Simulation summary

Formula	Symmetry	Case	Functional	Remark	Result
Mg3Se7Zn4	R3m	-	r2SCAN+SOC	-	mean electron mass 0.16 m_e
ZrMnGe	P-62m	spins 120° order	PBEsol	-	mean distance to the nearest neighbour 2.588 Å
VAu3	I4/mmm	-	MACE-MPA-0 (machine-learned potential)	not the ground state	shear modulus (Hill average) 37.53 GPa; Young's modulus (Hill average) 103.2 GPa; elastic constant C11 167.7 GPa; elastic constant C12 112.1 GPa; elastic constant C13 126.2 GPa; elastic constant C33 169.6 GPa
BPt6Sc2	Fm-3m	-	SevenNet-0 (machine-learned potential)	-	bulk modulus 228 GPa